DFT results

- P1 Sr2 in Fd-3m: DFT-r2SCAN density 2.71 g/cm3, ΔE vs. competing phases 27 meV atom⁻¹, energy of cohesion 3.36 eV atom⁻¹, DOS at EF 0.07 per eV per atom
- C1 La2 O5 in Ama2: r2SCAN+rVV10 density 5.39 g/cm3, ΔE vs. competing phases 23 meV atom⁻¹, energy of cohesion 6.87 eV atom⁻¹
- N1 W2 in I41/amd: rev-vdW-DF2 density 17.48 g/cm3, ΔE vs. competing phases 163 meV atom⁻¹, DOS at EF 0.56 per eV per atom [lab value: N1 W2 (cubic, Fm-3m): density = 17.8 g/cm³ (298 K)]
- RuAl3 in P42/mnm: DFT-r2SCAN density 4.38 g/cm3, ΔE vs. competing phases 79 meV atom⁻¹, energy of cohesion 4.79 eV atom⁻¹
- Sc5Mo2C7 in Imm2: DFT-r2SCAN density 5.02 g/cm3, ΔE vs. competing phases 93 meV atom⁻¹, energy of cohesion 6.51 eV atom⁻¹, DOS at EF 0.29 per eV per atom
- CePdIn4 in Cmcm: DFT-r2SCAN density 8.21 g/cm3, ΔE vs. competing phases -1 meV atom⁻¹, energy of cohesion 3.54 eV atom⁻¹, DOS at EF 0.36 per eV per atom
- Al1 C1 Mn2 in P63/mmc: DFT-r2SCAN density 5.47 g/cm3, ΔE vs. competing phases -6 meV atom⁻¹, energy of cohesion 4.62 eV atom⁻¹, DOS at EF 0.33 per eV per atom
- Pb2 Pd3 Sb1 in P63/mmc: r2SCAN+rVV10 density 11.21 g/cm3, ΔE vs. competing phases 18 meV atom⁻¹, energy of cohesion 4.06 eV atom⁻¹, DOS at EF 0.45 per eV per atom
- F6 K1 Os1 in R-3: DFT-r2SCAN density 4.87 g/cm3, ΔE vs. competing phases -151 meV atom⁻¹, energy of cohesion 4.19 eV atom⁻¹
- BaCaBr4 in P2/c: r2SCAN+rVV10 density 3.96 g/cm3, ΔE vs. competing phases 27 meV atom⁻¹, energy of cohesion 4.13 eV atom⁻¹
- CoCr2O4 spinel: DFT-r2SCAN density 5.24 g/cm3, ΔE vs. competing phases -42 meV atom⁻¹, energy of cohesion 5.42 eV atom⁻¹ [lab value: density = 5.14 g/cm³ (298 K)]
- Cd3 Co1 Fe8 O16 in P-4m2: r2SCAN+U density 5.60 g/cm3, ΔE vs. competing phases 20 meV atom⁻¹